Computed values

At the PBE0-D3(BJ)//ωB97X-D3(BJ) level, the SeO2F + F⁺ + 2e⁻ channel in the electron ionization of gas-phase SeO2F2 (remark: not checked against measurements) shows a 0 K thermochemical limit for the reaction of 20.66 eV.
At the r²SCAN ΔSCF level, an In atom (neighbours O at 2.07, 2.10, 2.13, 2.21 and 2.23 Å; nearest metal Ga at 3.09 Å) in a-InGaZnO4 (low density, 5.53 g/cc) (quenched, defect-free, sample ID 4) (remark: not checked against measurements; a learned potential made the glass) shows an In 3d core-level binding energy shift relative to the In average in the defect-free film of -0.06 eV.
At the PBEsol on rescaled r²SCAN geometries level, a freestanding 0.73 nm (010) film of titanium monosilicide (Pnma) (4 monolayers, 300 K, transport along [001]) (remark: not checked against measurements) shows a ballistic conductance normalised to width of 2.51 G₀/nm, an area-specific ballistic conductance G_bal/A of 0.269 ×10¹⁵ S/m², a specific ballistic conductance (G/A) divided by its bulk value of 1.10 and a σ/σ_bulk in the constant relaxation time approximation with τ = τ_bulk of 0.568.
At the LAK + Boltzmann transport level, C49 ZrSi2(110)-Si surface, clean and flat (termination with the outermost layer 0.37 Å above the (Si) layer beneath it, primitive surface unit cell) (remark: the same calculation in r2SCAN missed its lab check on pure metals) shows a non-specularity 1 − p of electron scattering (0 if specular) of 0.681, a Δρ·d per surface, thick-film limit, averaged over current directions of 39.47 μΩ cm nm, a resistivity size-effect coefficient per surface, Δρ × t, thick-film limit, transport along [001] of 25.90 μΩ cm nm, a resistivity size-effect coefficient per surface, Δρ × t, thick-film limit, transport along [1-10] of 53.03 μΩ cm nm, a diffuse fraction (1 − p) for the unrelaxed atomic positions, 0 for mirror-like reflection of 0.666 and a (ρ_film − ρ_0)·t/2 for a thick film with two identical, totally diffuse surfaces of 57.98 μΩ cm nm.
At the ωB97M-V//ωB97X-D3(BJ) level, the reaction TaCl(OH)(g) + e⁻ → TaCl⁻(g) + OH(g) (remark: not checked against measurements; includes a large, rough spin-orbit shift; a ground state's spin is unsure) shows a 0 K thermochemical limit for the reaction of 4.29 eV.
According to DD-PBE0 on HSE06 geometries, a fluorine interstitial in α-gallium mononitride (charge 0, spin 1/2, about Cs symmetry, nucleus: Ga with 4 N at 1.88 to 1.95 Å, 1.88 Å from the atom with the most spin) (remark: this charge is never the stable one) has an e²qQ/h for ⁶⁹Ga of 18.2 MHz and an integrated spin magnetization in the atom's Voronoi volume of -0.003 electrons.
At the r²SCAN-D4//ωB97X-D3(BJ) level, the gas-phase dissociative ionization e⁻ + Ir(EtCp) → Ir⁺ + EtCp + 2 e⁻ (remark: not checked against measurements; includes a large, rough spin-orbit shift; a ground state's spin is unsure) shows a 0 K thermochemical limit for the reaction of 11.91 eV.
At the optB88-vdW//rev-vdW-DF2 level, TiF2 adsorbed on the Si/Ti termination of Ti5Si3(0001) (remark: the same calculation in rev-vdW-DF2 missed its lab check; the program warned about an electronic state) shows an energy of formation from Ti(s), HF(g) and H2(g) of -4.74 eV.
According to LC-ωPBE-D3(BJ)/SMD//B3LYP-D4, the aqueous cleavage of the Si-N bond of Si(OH)2-NH in the ring Si(OH)2NH(SiH2NH)2 (a cluster model of silicon nitride) by H3PO4 (3 further explicit waters, etchant at 1 mol/L, associative path) (remark: this method missed its lab check; ωB97M-V's Si-N barriers are far below those from measured etch rates) has a largest free energy barrier at 25 °C measured from the reactants or any preceding minimum of 28.1 kJ/mol and a log10 of the Eyring rate constant per bond (s⁻¹) at 25 °C and 1 M etchant of 7.9.
According to r²SCAN+rVV10, Mo cluster with 3 atoms on Cu(100) (minimum-energy surface-parallel geometry) has a minimum Mo–Mo distance within the cluster of 2.26 Å, a minimum distance to surface Cu atoms of 2.49 Å, a cluster charge by Bader (QTAIM) partitioning of 0.76 e, a Σm_Hirshfeld over the cluster atoms (spin only) of 0.0 μB and an adhesion energy of the cluster to the support, without cluster relaxation energy (positive = attractive) of 7.80 eV.
At the r²SCAN level, an O atom (bonded to 2 In, 1 Ga and 1 Zn at 1.93 to 2.24 Å) in a-In–Ga–Zn–O with cation ratio In:Ga:Zn = 2:1:1 (quenched, defect-free, sample ID 3) (remark: such values missed their lab check; a learned potential made the glass) shows a C_Q (e²qQ/h) of ¹⁷O of -1.22 MHz and a η (EFG) of 0.40.
According to HSE06, Se_ad on free-standing ML GaSe has a stable charge state at midgap Fermi level of 0.00 e, a most positive thermodynamically stable charge of 1 e and a stable charge state, min. of -1 e.
According to PBEsol, the band of the Si-N stretch of NH2 bonded to Si (mixed with the motion of the slab's own bonds; 2 modes per cell) at the reacting site before the step N-H* + HfCp(NMe2)3 → N-Hf(C5H5)(NMe2)2* + HNMe2 on β-Si3N4(0001) with 6.0 NH2 and 6.0 NH per nm² (1.5 nm² cell) (remark: such values missed their lab check in r2SCAN+rVV10) has an intensity-weighted harmonic frequency ΣI_iω_i/ΣI_i of 827 cm⁻¹.
According to ωB97M-V//ωB97X-D3(BJ), gaseous CrO2Cl has a lowest-energy spin multiplicity of 2.
According to PBEsol on r²SCAN geometries, the (111) intrinsic stacking fault in a zinc-blende Ga0.25In0.75As random alloy (segregation-free) (remark: the same calculation in r2SCAN missed its lab check) has a stacking fault energy (SFE) of 32.8 mJ/m².
According to r²SCAN+rVV10, the reaction Si-C + NH3 → Si-NH2 + H-C of one molecule with one Si-C bond in amorphous SiCN:H dielectric whose H atomic fraction is 21% (represented by Si46N32C26H28) (for a single site chosen for its low-energy transition state, bond length 1.96 Å, the Si under attack bound to 1 H and 3 C and the departing C to 4 Si, Si–C–Si angles to the bond 87°, 99° and 117°) (remark: this method missed its lab check on reaction energies; the glass is a bond-switching model; this glass's gap and easiest reactions may be those of defects) has an E(product) − E(empty glass) − E(free molecule) of -0.69 eV.
According to rev-vdW-DF2, TiCp adsorbed on Si/Ti-terminated C54-TiSi2(131) (axes a < b < c) has a total net Bader charge summed over the adsorbate atoms of 0.60 e, a work function change upon adsorption at one adsorbate per 1.11 nm² of -0.36 eV and an ω_max of the adsorbate (harmonic) of 3146 cm⁻¹.
At the B2GP-PLYP-D3(BJ)//ωB97X-D3(BJ) level, the gas-phase dissociative ionization e⁻ + Ru(CO)4(NMe3) → Ru(CO)4 + NMe3⁺ + 2 e⁻ (remark: not checked against measurements) shows a 0 K thermochemical limit for the reaction of 8.88 eV.
At the r²SCAN+rVV10 level, AlMe2Cl adsorbed on bare anatase TiO2(101) (undissociated, 0.86 molecules/nm²) shows a q_ads (Bader, net) of 0.13 e and a vacuum energy level shift on adsorption of 0.30 eV.
At the PBEsol level, the Σ37 (610)[001] symmetric tilt grain boundary in rock-salt MgO (remark: from thin grains and few k-points, so it can be tenths of an eV off) shows a highest occupied eigenvalue relative to the bulk VBM of 0.03 eV and a lowest unoccupied level relative to the bulk conduction band minimum of -1.06 eV.
At the ωB97X-D3(BJ) level, gaseous GaCl3(NMe3)⁺ (doublet, in loosely held pieces, cation of: trichloro(trimethylamine)gallium) shows a distance between the closest pair of gallium and chlorine atoms of 2.079 Å and a Ga–N distance of 4.473 Å.
At the detailed balance with unit sticking on optB88-vdW//rev-vdW-DF2 level, RhCl(CO)2 adsorbed on the Rh (211) facet (remark: the same calculation in rev-vdW-DF2 missed its lab check on binding energies; some starts fell apart, so it may be short-lived) shows a common logarithm of the desorption rate coefficient k_des in s⁻¹ at 200 °C of -27.6, a common logarithm of the desorption rate coefficient k_des in s⁻¹ at 300 °C of -19.8 and a common logarithm of the desorption rate coefficient k_des in s⁻¹ at 400 °C of -14.3.
At the r²SCAN level, an O atom (bonded to 3 In; 3.46 Å from the defect) at an O vacancy holding one H (charge +1; as H on metal; the missing O was bonded to 3 In and 1 Zn; nearest metals In at 2.1 Å, In at 2.2 Å, Zn at 2.4 Å, In at 2.8 Å and In at 3.4 Å) in a-In–Ga–Zn–O with cation ratio In:Ga:Zn = 10:1:1 (remark: not checked against measurements; a learned potential made the glass; without the cell's charged background, about 0.2 eV higher per unit of positive charge; with the core hole its sign may differ) shows an O 1s binding energy shift in the initial-state approximation, relative to the O mean in the pristine film of 0.27 eV and a ΔE_B(O 1s, initial state) with respect to the same site in the defect-free cell of 0.26 eV.
At the rev-vdW-DF2//r²SCAN+rVV10 level, the reaction Ru(C6H6)(chd) → C12H13Ru* + H* (by C-H scission; Ru(C6H6)(chd) = (benzene)(1,3-cyclohexadiene)ruthenium) on W (110), bare (cell footprint 1.13 nm²) (remark: r2SCAN+rVV10 missed its lab check on barriers) shows an energy of the transition state with respect to the separated reactants of -3.48 eV.
According to HSE06 on r²SCAN geometries, an O atom (bonded to 2 In, 1 Ga and 1 Zn; 2.27 Å from the defect) at interstitial H (charge +1; as a hydroxyl; nearest metals Ga at 2.3 Å, Zn at 2.4 Å, Ga at 2.5 Å, Ga at 2.9 Å and In at 3.3 Å) in a-In–Ga–Zn–O with cation ratio In:Ga:Zn = 2:1:2 (remark: such values missed their lab check; a learned potential made the glass; includes a lasting rearrangement of the glass) has a C_Q (e²qQ/h) of ¹⁷O of -2.45 MHz.
According to PBEsol + Kubo-Greenwood, randomly distributed Si vacancies in dinickel silicide (Pnma) (concentration 19% on the silicon sublattice, 6.2 per 100 sites overall, frozen ions, orientationally averaged) (remark: not checked against measurements) has an electrical resistivity in the T → 0 limit of 98.5 μΩ·cm and a concentration-normalised residual resistivity of the defects of 16 μΩ cm per % of sites.
According to RPA+rSE@PBEsol//r²SCAN+rVV10, AlMe3 adsorbed on bare GaAs(110) (coverage 0.74 per nm², intact) (remark: not checked against measurements; counts from the monomer, though the vapour can be largely dimers) has an adsorption energy (negative if bound) of -1.14 eV.
According to optB88-vdW//r²SCAN+rVV10, the reaction HfCp2Cl2 → Hf(C5H5)Cl2* + C5H5* (HfCp2Cl2 = dichlorobis(cyclopentadienyl)hafnium) on bare TiN(100) slab (cell footprint 1.16 nm²) (remark: r2SCAN+rVV10 missed its lab check on barriers; the path was followed in a higher electronic state) has a barrier height measured from the adsorbed state of 1.06 eV and an energy of the transition state with respect to the separated reactants of -0.18 eV.
According to harmonic transition-state theory on rev-vdW-DF2, the reaction Ir(acac)2* + H* → Ir(acac)* + Hacac* on Al/Ir-terminated IrAl(110) (Hacac: acetylacetone (enol), acac: acetylacetonate) (remark: this method missed its lab check on barriers; the barrier may be far too high, as the path may not begin at the reactant's lowest pose; DFT didn't follow the whole path) has a base-10 logarithm of the per-site forward rate constant in s⁻¹ at 200 °C and unit coverages of -11.5, a base-10 logarithm of the per-site forward rate constant in s⁻¹ at 300 °C and unit coverages of -7.1, a base-10 logarithm of the per-site forward rate constant in s⁻¹ at 400 °C and unit coverages of -4.0 and a log10 of the reverse rate constant in s⁻¹ at 300 °C, per site at unit coverages of -4.5.
According to r²SCAN ΔSCF, an aluminum dopant on a tin site neighboring a niobium dopant on a tin site in rutile tin(IV) oxide (charge 0, atom: O with 1 Nb at 1.93 Å, 1 Al at 2.09 Å and 1 Sn at 2.11 Å, 1.9 Å from the defect) (remark: such values missed their lab check) has an O 1s XPS chemical shift relative to the defect-free host of 0.02 eV, an O 1s initial-state CLS vs. defect-free bulk of 0.23 eV and a final-state term of the O 1s CLS (referenced to the defect-free bulk) of -0.21 eV.
According to DD-PBE0 on HSE06 geometries, a chromium dopant on a silicon site in 4H-carborundum (4H polytype, charge +1, spin 1/2, on the hexagonal site of Si, about C1 symmetry, nucleus: Si with 4 C at 1.88 to 1.91 Å, 3.1 Å from the atom with the most spin, mean of 3 alike) (remark: the isotropic part lacks core polarization) has a ²⁹Si Fermi contact term of -15.8 MHz and a ²⁹Si anisotropic hyperfine parameter b (with A∥ = a + 2b) of -1.02 MHz.
At the rev-vdW-DF2//r²SCAN+rVV10 level, the etch step (*O)3Si(CH3) + F(g) → (*O)3Si(CH2•) + HF(g) (F• taking H) on α-cristobalite SiO2(101) with 4.9 single silanols per nm² (1.63 nm² cell) (remark: r2SCAN+rVV10 missed its lab check on barriers; no saddle was found; semilocal DFT tends to lower or remove radicals' barriers) shows an overall activation energy with desorption included, taken as the largest climb from any state to a later one of 0.56 eV.